Q: What does PBE+D3(BJ) give for a two-dimensional crystal of tetragonal Cd1 Pt1 Sb3 (space group I4mm) (2 layers) (remark: doubtful)?
A: The work function φ is 4.35 eV.

Task: estimate the PBEsol result for the tetragonal Pb3 S2 Se1 (110) surface (space group I4/mmm) (11.9 Å film).
Answer: computed band gap 1.00 eV

Task: estimate the PBEsol result for a C substitutional on N (site 2 of 3) in trigonal Al5 Ga1 N6 (space group P31m) (16.7% C).
Answer: computed widest gap in the density of states around E_F 2.902 eV and computed energy of the lowest unoccupied state relative to the highest occupied state 0.000 eV

Task: estimate the PBEsol result for neutral In on the Al site in rhombohedral Al1 In2 O6 Sc1 (space group R3) (40-atom cell).
Answer: computed widest gap in the density of states around E_F 2.628 eV and computed energy of the lowest unoccupied state relative to the highest occupied state 2.628 eV

Task: estimate the rVV10 result for a neutral Se monovacancy (site 2 of 4) in orthorhombic Mo1 Se8 W3 (space group Imm2) (24-atom cell, from the pure elements).
Answer: E_form 2.91 eV

Task: estimate the TPSS result for orthorhombic Cd3 S1 Se2 (space group Immm) (remark: doubtful: it includes the strain energy of another functional's geometry).
Answer: formation enthalpy -0.52 eV atom⁻¹

Task: estimate the PBEsol result for the (0001) surface of rhombohedral Sb (space group R-3m) (7.3 Å film).
Answer: mean distance to the closest neighbouring atom 2.922 Å, film thickness (nucleus to nucleus) 5.228 Å and min. internuclear distance 2.922 Å

Task: estimate the r2SCAN result for the neutral Bi self-interstitial in half-Heusler YNiBi (space group F-43m) (24-atom cell, from the pure elements) (remark: doubtful: it includes the strain energy of another functional's geometry).
Answer: E_form 5.85 eV

Task: estimate the r²SCAN+rVV10 result for a two-dimensional crystal of tungsten diselenide.
Answer: computed widest gap in the density of states around E_F 1.644 eV and computed energy of the lowest unoccupied state relative to the highest occupied state 1.644 eV

Task: estimate the r2SCAN result for the monoclinic Al2 In2 O1 S5 (100) surface (space group C2) (18.1 Å film).
Answer: E_surf 0.53 J/m2

Task: estimate the LDA result for orthorhombic Ge1 Si3 W2 (space group Aem2).
Answer: formation enthalpy -0.31 eV atom⁻¹

Task: estimate the PBEsol result for the zinc-blende SiGe (110) surface (11.8 Å film, hydrogen-capped).
Answer: z_max − z_min of the non-H nuclei in the slab 9.768 Å and minimum pair distance r_min (H atoms omitted) 2.390 Å

Q: What does PBE give for a two-dimensional crystal of Hf3 S4 Se2?
A: The conduction band minimum below the vacuum level is 5.02 eV.

Task: estimate the PBEsol result for an In substitutional on Pb (site 1 of 2) in rhombohedral Cd1 Pb3 Se4 (space group R-3m) (1 in 12).
Answer: computed energy of the lowest unoccupied state relative to the highest occupied state 0.000 eV

Q: What does r2SCAN give for the orthorhombic Ge2 Ni1 Pd1 (010) surface (space group Pmc2₁) (17.8 Å film)?
A: The work function φ is 4.29 eV.

Q: What does LDA give for Sn substituting for Al in In2GaAlO6 (space group P-6m2) (1 in 4) (remark: doubtful)?
A: The computed widest gap in the density of states around E_F is 1.054 eV.

Q: What does r2SCAN give for a sheet of MoSSe (remark: doubtful)?
A: The conduction band minimum below the vacuum level is 3.82 eV.

Task: estimate the PBE result for a Cd substitutional on B (site 3 of 3) in trigonal B6 N1 Sb5 (space group P31m) (1 in 18) (remark: doubtful: the moment doesn't fit the electron count, so bands are partly filled on this k-mesh).
Answer: net magnetic moment of the simulation cell (spin only) 0.672 μ_B and maximum local spin moment 0.049 μ_B

Q: What does PBE give for monoclinic Ga1 In3 N4 (space group Cm)?
A: The lattice constant a is 12.83 Å, the lattice constant b is 3.487 Å, the cell parameter along the c axis is 6.055 Å, the density ρ is 6.526 g/cm^3, the mean distance to the closest neighbouring atom is 2.075 Å and the average nearest-neighbor distance around In (CN = 4) is 2.172 Å.

Q: What does r2SCAN give for monoclinic Ga1 O3 Sc1 (space group C2/m)?
A: The computed band gap is 3.92 eV.

Task: estimate the r2SCAN result for the (010) surface of Mg2Zn4S3Te3 (space group Cm) (6.2 Å film).
Answer: conduction band minimum below the vacuum level 3.18 eV

Q: What does revPBE give for the trigonal As1 Cd2 Mg1 P1 (11-20) surface (space group P3m1) (4.2 Å film)?
A: The ionisation energy is 4.78 eV.

Task: estimate the r2SCAN result for the B20 nickel monosilicide (001) surface (space group P2₁3) (8.9 Å film).
Answer: work function φ 4.79 eV
Experiment gives NiSi (Pnma) a work function of 4.84 eV (approximate value).

Task: estimate the PET-OMAD-S (machine-learned potential) result for rhombohedral Cd2 S1 Se1 (space group R-3m).
Answer: formation enthalpy -0.50 eV atom⁻¹